non-crystalline (Ta₂O₅)₀.₅₇₃(SiO₂)₀.₃₈₇(Ga₂O₃)₀.₀₄
functional: r2SCAN+rVV10
remark: a learned potential made the glass; this method failed its lab check; its conductivities tend to be low
Allen–Feldman (AF) thermal conductivity at room temperature: 0.606 W/(m K)
Dth at room temperature: 0.299 mm²/s

amorphous Si58H17N15O10 at 2.235 g/cm³
functional: r2SCAN+rVV10
remark: a learned potential made the glass; this method failed its lab check; its conductivities tend to be low
Allen–Feldman (AF) thermal conductivity at room temperature: 0.629 W/(m K)
Dth at room temperature: 0.360 mm²/s